First-principles data

| Crystal | Case | Theory | Remark | Result |
|---|---|---|---|---|
| TiN (100), bare | tricarbonyl(trimethylenemethane)ruthenium adsorbed on a full inhibitor layer of iodoethane (bound by EtI → C2H5* + I*; 1.7 per nm²), less one molecule per cell,, 1.78 nm² surface unit cell | transition-state theory on rev-vdW-DF2//r2SCAN+rVV10 | not checked against measurements; a better pose may have been missed; its electronic state is in doubt; with estimated vibrations | Arrhenius parameter Ea of molecular desorption at 250 °C 0.89 eV; base-10 logarithm of the rate constant for desorption of the intact molecule in s⁻¹ at 150 °C 8.7; base-10 logarithm of the rate constant for desorption of the intact molecule in s⁻¹ at 250 °C 10.7; base-10 logarithm of the rate constant for desorption of the intact molecule in s⁻¹ at 350 °C 12.1 |
| methylated amorphous SiO2 (a model of SiOCH), with 2.8 Si-CH3 and 1.4 OH per nm², carrying the product of O-H* + Mo(MeCp)(CO)2(NO) → O-Mo(CO)2(NO)* + MeCpH | reaction Mo(CO)2(NO)* + H2 → Mo(CO)(NO)(H2)* + CO, 1.45 nm² surface unit cell | r2SCAN+rVV10 | one patch of a glass that a learned potential made; the slab may have a lower form | Bader net atomic charge of the reacting Mo at the saddle point 1.66 e; Bader net atomic charge of the reacting C at the saddle point 1.14 e |
| amorphous HfO2 with 6.7 OH per 100 Å² of surface | H2O adsorbed on a full inhibitor layer of butyltrihydroxysilane (bound by Si(nBu)(OH)3 + OH* → SiC4H11O3* + H2O; 4.2 per nm²), 1.19 nm² surface unit cell | r2SCAN+rVV10 | one patch of a glass that a learned potential made; the reference surface relaxed to a lower form | d_min(O_molecule–H_surface) 1.87 Å; d_min(H_molecule–O_surface) 1.96 Å; q_Bader of the adsorbed molecule 0.00 e |
| bare (110) face of tungsten | reaction C8H18O3P* → C8H18O2P* + O* at a full inhibitor layer of octylphosphonic acid (bound by OctPO3H2 → PC8H18O3* + ½ H2; 5.4 per nm²), 1.48 nm² surface unit cell | RPBE//r2SCAN+rVV10 | r2SCAN+rVV10 missed its lab check on layers' densities and losses; an unconfirmed saddle; the saddle covers only part of the step | activation energy 1.59 eV |